First-principles data

With PBE+D3(BJ), we obtain for hexagonal ZrSSe [P6_3mc] (on the lattice of MoSSe) a density of states within about 0.2 eV of the Fermi level of 0.740 states/eV per atom. With r²SCAN, we obtain for tetragonal TlCu2Se2 [I4/mmm] a density of states within about 0.2 eV of the Fermi level of 0.452 states/eV per atom. With r²SCAN, we obtain for trigonal Al3Pt2Ti [P-3m1] a density of states within about 0.2 eV of the Fermi level of 0.701 states/eV per atom. With r²SCAN, we obtain for L10 CuAu [P4/mmm] (-1% biaxial strain in the (001) plane) a density of states within about 0.2 eV of the Fermi level of 0.253 states/eV per atom and a mean in-plane stress, positive in tension of -1.566 GPa. Calculations on orthorhombic Ga2CdAs2 [Cmmm] with PBE+D3(BJ) yield a density of states within about 0.2 eV of the Fermi level of 0.387 states/eV per atom. With PBE+D3(BJ), we obtain for trigonal CdSiAs2 [P3m1] (at 3 GPa) a density of states within about 0.2 eV of the Fermi level of 0.351 states/eV per atom and a mean Fermi velocity of 4.379 10⁵ m/s. With LDA, we obtain for trigonal Al2Ti [P-3m1] a density of states within about 0.2 eV of the Fermi level of 0.885 states/eV per atom. With r²SCAN, we obtain for B2 FeCo [Pm-3m] a density of states within about 0.2 eV of the Fermi level of 0.363 states/eV per atom, a mean Fermi velocity of 5.713 10⁵ m/s, a spin polarisation near the Fermi level of -23.84 % and a largest spin moment on one atom of 3.044 μB. Measurements on it find an ordered moment of 2.9 μB (for Fe, ordered alloy, neutron diffraction and magnetometer).